Computed values

SCAN+rVV10 predicts that MgSiO<sub>3</sub> in #12 has an electron effective mass of 0.43 m_e.

PET-OMat-S (machine-learned potential) predicts that Al<sub>3</sub>PAs<sub>2</sub> in #119 (at 3 GPa) has a volume of 21.8 Å³/atom.

evGW0@r2SCAN predicts that half-Heusler ZrNiGe in #216 (+1.5% (001) biaxial strain) has a calculated band gap of 1.25 eV.

HISS+SOC gives CoNi<sub>2</sub>AgAl<sub>4</sub> in #123 (remark: doubtful: the run may have ended in a false, metastable or unconverged electronic or spin state) a density of states within about 0.2 eV of the Fermi level of 0.321 states/eV per atom.

DFT (PBEsol) gives RbAgSe in P4/nmm a shear modulus (Hill average) of 12.79 GPa, a Young's modulus (Hill average) of 33.10 GPa, an elastic constant C11 of 52.79 GPa, an elastic constant C12 of 9.87 GPa and an elastic constant C13 of 19.59 GPa.

HSE06+BSE gives LiGaO<sub>2</sub> in #122 a refractive index at 589 nm with excitons of 1.904. When LiGaO2 (Pna21) is measured, the refractive index is 1.7311 (single crystal, at 620 nm, least principal value).

DFT (r2SCAN) predicts that Zn<sub>2</sub>Si<sub>2</sub>PAs<sub>3</sub> in #5 (+3% biaxial (001) strain at constant perpendicular cell length) has a lowest optical phonon at the zone centre (negative if imaginary) of 89.61 cm⁻¹, a mean electronic relative permittivity of 11.01 and a long-wavelength refractive index (mean over directions) of 3.319.

DFT (r2SCAN) predicts that ScNiC2 in Amm2 has a bulk modulus of 183 GPa.